Computed values

Formula, Functional, Remark, Log10 of an upper bound on the high-pressure rate constant in s⁻¹ (200 °C), Log10 of an upper bound on the high-pressure rate constant in s⁻¹ (300 °C), Log10 of an upper bound on the high-pressure rate constant in s⁻¹ (400 °C)
gas-phase reaction [ScH3]2 → 2 ScH3, a collision-limit estimate on PBE0-D3(BJ), not checked against measurements, -10.6, -5.5, -1.8